gallium(III) antimonide (GaSb) in F4̄3m, No. 216, pure shear stress on the (111) plane in the [1̄1̄2] direction / DFT-PBEsol / true shear stress (at 21% shear strain) 5.40 GPa / true shear stress (at 24.5% shear strain) 5.59 GPa / true shear stress (at 26.2% shear strain) 5.51 GPa / true shear stress (at 28% shear strain) 5.24 GPa